DFT results

compound & system & theory & remark & isotropic part of the ⁷⁵As hyperfine interaction [MHz] & b(⁷⁵As) (anisotropic hf term, A∥ = a + 2b) [MHz] \\
\hline
gallium monoarsenide (GaAs) & silicon on the arsenic site adjacent to oxygen on the arsenic site, charge -1, spin 1/2, about C1 symmetry, nucleus: As with 4 Ga at 2.44 to 2.47 Å, 2.47 Å from the atom with the most spin & DD-PBE0 on HSE06 geometries & this charge is never the stable one; the isotropic part lacks core polarization & 91.7 & 13.8 \\